{"formula": "InGaZnO₄ in a low-density amorphous state at 4.75 g/cm³", "case": "O atom (bonded to 1 In, 1 Ga and 1 Zn; 3.58 Å from the defect) at interstitial H (charge +1; as a hydroxyl; nearest metals In at 2.6 Å, In at 2.6 Å, Ga at 2.8 Å, Zn at 3.4 Å and In at 3.5 Å)", "xc": "r²SCAN", "remark": "not checked against measurements; a learned potential made the glass; without the cell's charged background, about 0.2 eV higher per unit of positive charge; with the core hole its sign may differ", "ΔEB(O 1s, initial state) with respect to the pristine-film O average [eV]": 0.21, "initial-state O 1s core-level binding energy shift relative to the same atom in the defect-free structure [eV]": 0.21}
{"formula": "amorphous indium gallium zinc oxide with an atomic ratio of In:Ga:Zn = 2:1:1", "case": "O atom (neighbours Ga at 1.94 Å (which has 4 O), Zn at 2.06 Å (5 O), In at 2.07 Å (6 O), In at 2.23 Å (5 O)), defect-free quenched configuration #4", "xc": "r²SCAN", "remark": "not checked against measurements; a learned potential made the glass", "ΔEB(O 1s, initial state) with respect to the pristine-film O average [eV]": 0.03}
{"formula": "amorphous In-Ga-Zn oxide (In:Ga:Zn = 1:3:6)", "case": "O atom (bonded to 1 Ga and 3 Zn; 3.48 Å from the defect) at an O vacancy (charge 0; the missing O was bonded to 1 In, 1 Ga and 1 Zn; nearest metals Ga at 1.7 Å, In at 1.8 Å, Zn at 2.5 Å, Zn at 3.3 Å and Zn at 3.5 Å)", "xc": "r²SCAN", "remark": "not checked against measurements; a learned potential made the glass; with the core hole its sign may differ", "ΔEB(O 1s, initial state) with respect to the pristine-film O average [eV]": 0.13, "initial-state O 1s core-level binding energy shift relative to the same atom in the defect-free structure [eV]": -0.23}
{"formula": "amorphous indium gallium zinc oxide with an atomic ratio of In:Ga:Zn = 1:4:1", "case": "O atom (bonded to 1 In and 2 Ga; 2.96 Å from the defect) at an O vacancy (charge 0; the missing O was bonded to 3 Ga; nearest metals Ga at 1.4 Å, Ga at 1.6 Å, Ga at 2.1 Å, Ga at 2.8 Å and Ga at 3.4 Å)", "xc": "r²SCAN", "remark": "not checked against measurements; a learned potential made the glass; with the core hole its sign may differ", "ΔEB(O 1s, initial state) with respect to the pristine-film O average [eV]": 0.04, "initial-state O 1s core-level binding energy shift relative to the same atom in the defect-free structure [eV]": 0.12}
{"formula": "amorphous indium gallium zinc oxide with an atomic ratio of In:Ga:Zn = 1:1:2", "case": "O atom (neighbours Ga at 1.83 Å (which has 4 O), Ga at 1.84 Å (4 O), In at 2.21 Å (6 O)), defect-free quenched configuration #1", "xc": "r²SCAN", "remark": "not checked against measurements; a learned potential made the glass", "ΔEB(O 1s, initial state) with respect to the pristine-film O average [eV]": 0.25}
{"formula": "a-GaZnO (Ga:Zn = 1:5)", "case": "O atom (bonded to 4 Zn; 3.25 Å from the defect) at an O vacancy (charge 0; the missing O was bonded to 4 Zn; nearest metals Zn at 1.6 Å, Zn at 1.7 Å, Zn at 1.7 Å, Zn at 1.9 Å and Zn at 3.7 Å)", "xc": "r²SCAN", "remark": "not checked against measurements; a learned potential made the glass; with the core hole its sign may differ", "ΔEB(O 1s, initial state) with respect to the pristine-film O average [eV]": 0.01, "initial-state O 1s core-level binding energy shift relative to the same atom in the defect-free structure [eV]": 0.00}